Computed values

| crystal | case | method | Bader charge of the Sr atom (defect charge +3) [e] | Bader charge of the Sr atom (defect charge +1) [e] | Bader charge of the Sr atom (defect charge -1) [e] | Bader charge of the Sr atom (defect charge -3) [e] |
|---|---|---|---|---|---|---|
| B-Ta$_2$O$_5$ | strontium incorporated on the tantalum sublattice | DFT-r2SCAN | 1.68 | 1.64 | 1.65 | 1.62 |